Simulation summary

α-cristobalite SiO2(101) with 4.9 single silanols per nm², reaction O-BCl2* + N2H4 → O-BCl(NHNH2)* + HCl (co-reactant's ligand exchange; following O-H* + BCl3 → O-BCl2* + HCl; the grafted B is bonded to one O of the surface), 1.63 nm² cell; r2SCAN+rVV10; ΔZPE_ads (pre-reaction state) 0.14 eV; ZPE contribution to ΔE_rxn (separated products relative to separated reactants) -0.07 eV